compound & system & functional & O-Ru bond length (min) [angstrom] & max. O-Ru bond distance [angstrom] & substrate–adsorbate bond distance d(O–Hf) [angstrom] \\
\hline
O-precovered Ru(0001) (0.25 ML, hcp sites, 2×2) & surface O atom (bonded to 3 Ru, and to Hf of the adsorbate; 0.2 Å above the adsorbate-free surface's top heavy atom) beside intact adsorbed HfCl4, coverage 0.99 per nm² & r2SCAN+rVV10 & 2.13 & 2.14 & 2.01 \\